- initially bare GaN(10-10), after adsorbing 4.1 HF per nm², removal of one surface atom as NH3(g), 0.99 nm² cell: rev-vdW-DF2//r²SCAN+rVV10 (remark: not checked against measurements; an upper bound) removal energy (at the easiest site found, with any ligands taken from the surface) 5.91 eV
- fluorinated (111) surface of bixbyite In$_2$O$_3$ with 3.4 bridging F atoms per nm², following adsorption of 1.1 HF per nm², removal of one surface atom as InF3(g), periodic surface cell, 1.78 nm² in area: HSE06//r²SCAN+rVV10 (remark: not checked against measurements; a rebuilt layer, which a real surface needn't reach; an upper bound) removal energy (at the easiest site found, with any ligands taken from the surface) 4.70 eV